Simulation summary

surface step MoH* + H* → Mo* + H2* on a Mo(111) surface | optB88-vdW//rev-vdW-DF2 (remark: the same calculation in rev-vdW-DF2 missed its lab check; a lower minimum lies just before the saddle; only an estimate, as no saddle converged) | Ea relative to separately adsorbed reactants 0.97 eV
Cu in place of one Si atom in the top plane of the Si-terminated hexagonal MoSi2(10-11) surface | RPBE on rescaled rev-vdW-DF2 geometries (remark: the same calculation in rev-vdW-DF2 missed its lab check on pure metals) | substitution energy E_sub (Cu on the Si site, elemental solid reference states) 1.03 eV | segregation energy ΔE_seg referenced to a like site 4.5 Å beneath the surface (negative values favour this site) -0.10 eV
a-Si3N4 with 4.3 NH2/nm² and 4.3 NH/nm², reaction N-H* + RuCp2 → N-Ru(C5H5)* + CpH (RuCp2 = bis(cyclopentadienyl)ruthenium) at a full inhibitor layer of acetic acid (bound by AcOH + NH2* → C2H3O2* + NH3; 4.3 per nm²), 1.16 nm² slab cell, gas phase at 10 Pa | transition-state theory on optB88-vdW//r²SCAN+rVV10 (remark: not checked against measurements; its edge-sharing tetrahedra may be unusually reactive; one patch of a glass that a learned potential made; the slab has a lower form; with estimated vibrations) | log10 of the net rate per site in s⁻¹ at 150 °C, ignoring competing reactions -28.5 | log10 of the net rate per site in s⁻¹ at 250 °C, ignoring competing reactions -23.2 | log10 of the net rate per site in s⁻¹ at 350 °C, ignoring competing reactions -19.5
the aqueous oxidation of the Si-H bond of Si(OH)F2-H by HO2⁻, 3 further explicit waters, etchant at 1 mol/L, multistep oxidation | ωB97M-V/SMD//B3LYP-D4 (remark: this method missed its lab check; the change with temperature is unreliable; probably too high, as this functional overestimates saddles with a long O-O bond) | largest free energy barrier at 80 °C measured from the reactants or any preceding on- or off-pathway minimum 82.6 kJ mol⁻¹ | log₁₀(k_TST/s⁻¹) per bond (80 °C, [etchant] = 1 M) 0.7
suspended 4-cation-layer-thick TiO2 membrane cut parallel to the (101) plane of anatase (I41/amd), 2×1 lateral supercell (A = 39 Å²), top and bottom surfaces each carrying 4 HF | r²SCAN+rVV10 (remark: not checked against measurements; some molecules are loosely bound and turn easily; sensitive to the arrangement of H) | Δd_1,2/d_bulk (cation layers counted from the higher-vacuum-level face) 0.3 % | Δd_2,3/d_bulk (cation layers counted from the higher-vacuum-level face) 0.2 % | Δd_3,4/d_bulk (cation layers counted from the higher-vacuum-level face) 0.3 %
3L MoSe2 (AbA-BcB-CaC), site letters run upward through the stack, cations lowercase and anions uppercase | rev-vdW-DF2 (remark: not checked against measurements) | V_2 − V_1 (mean electrostatic potential at each layer's atoms, layers numbered from the bottom) -43.2 mV | V_3 − V_2 (mean electrostatic potential at each layer's atoms, layers numbered from the bottom) -63.0 mV
reaction NbCp(CO)4(g) + 2 SiH3CH3(g) → NbSi2(s) + 5/3 CH3CCH(g) + 4 CO(g) + 7/6 H2(g) + 2 CH4(g) | ωB97M(2) with measured sublimation enthalpies and rev-vdW-DF2's formation energy of the solid (remark: the same calculation in ωB97M-V missed its lab check) | heat of reaction at 298 K (ΔH) 2.02 eV
Ru(0001)-(2×2) with 0.25 ML of O in hcp sites, Al atom (in C3H9AlN; bonded to N, and to O and 2 Ru of the surface) of reacted AlH3(NMe3) (split into C3H11AlN (on O and Ru) and H (on Ru)), 0.99 nm⁻² coverage | r²SCAN ΔSCF on r²SCAN+rVV10 geometries (remark: its lab check passed, but had no case like this; its calibration, in a metal, may not carry over; other products may be lower) | BE(Al 2p3/2) relative to the Fermi edge with single-line experimental calibration 72.95 eV
InGaZnO4 (IGZO) [No. 10], Hf–vacancy defect pair (Hf_In–V_Ga), Ga and Zn ordered in rows, charge -2, on the In site with 6 O at 2.15 to 2.21 Å, atom: O with 1 Hf at 1.97 Å and 2 In at 2.12 to 2.15 Å, 2.0 Å from the defect | PBEsol ΔSCF on r²SCAN geometries (remark: such values missed their lab check) | O 1s core-level shift relative to the same site in the perfect crystal -1.20 eV | ΔEB(O 1s) relative to the perfect-crystal O site average -1.33 eV
amorphous In-Ga-O with In:Ga = 2:1, O atom (bonded to 4 In; 3.18 Å from the defect) at an O vacancy holding one H (charge -1; as H on metal; the missing O was bonded to 2 In and 1 Ga; nearest metals In at 1.4 Å, In at 1.9 Å, Ga at 2.2 Å, In at 3.4 Å and In at 3.4 Å) | r2SCAN (remark: not checked against measurements; a learned potential made the glass; metals trap two of the electrons, and in HSE06 such forms are almost never as stable as charge +1; without the cell's charged background, about 0.2 eV higher per unit of positive charge; with the core hole its sign may differ) | initial-state ΔBE(O 1s) vs. the O mean in the defect-free film -0.54 eV | initial-state O 1s core-level binding energy shift relative to the same atom in the defect-free structure -0.35 eV
an O vacancy near the interface of SiO2 on the polar faces of GaN, 5.8 Å into the amorphous SiO2 from interface 1, the Ga face, (0001), of GaN against SiO2, at a site bonded to 2 Si | TASK (remark: one site in one model; a metastable level in HSE06; includes a wider rearrangement of the stack; not converged with the cell's size; the same calculation in HSE06 missed its lab check) | thermodynamic charge-state transition energy (+2/+1) from the valence band top of GaN 2.81 eV | thermodynamic charge-state transition energy (+1/0) from the valence band top of GaN 1.40 eV
amorphous SiO2 with 4.1 OH per nm², reaction OH* + EtSH → SEt* + H2O (surface group's replacement), 1.45 nm² cell | ωB97M-V//r²SCAN+rVV10 with a CCSD(T) cluster correction (remark: not checked against measurements; one patch of a glass that a learned potential made) | activation barrier relative to the adsorbed state 2.16 eV | transition-state energy relative to the separated reactants 1.42 eV | reverse barrier from the adsorbed products 1.10 eV
W [Im-3m], Au on W's site | RPBE (remark: the same calculation in PBEsol missed its lab check) | elastic dipole P, with Pij = P δij (positive for expansion of the host) 3.3 eV
acetone adsorbed on bare Cu(111), not dissociated, surface concentration 1.14E14 cm-2 | r²SCAN+rVV10 (remark: this method missed its lab check) | adsorption energy (negative if bound) -0.62 eV
SiI3N(C(CH3)(NCH3))(CH3)* → SiI2N(C(CH3)(NCH3))(CH3)* + I* on the Ni-terminated δ-Ni2Si(100) surface (b < a < c) | optB88-vdW//rev-vdW-DF2 (remark: not checked against measurements; a lower, chelated state may have been missed) | reaction energy E_rxn, non-interacting separate adsorbates -1.95 eV
CuAl2 (copper dialuminide) [No. 140], P at a vacancy trap on the Cu sublattice | PBEsol on rescaled r²SCAN geometries (remark: not checked against measurements) | base-10 logarithm of the number of vacancies per host atom needed to bind half of the phosphorus atoms at 100 °C -20.7 | base-10 logarithm of the number of vacancies per host atom needed to bind half of the phosphorus atoms at 400 °C -11.6 | base-10 logarithm of the number of vacancies per host atom needed to bind half of the phosphorus atoms at 800 °C -7.4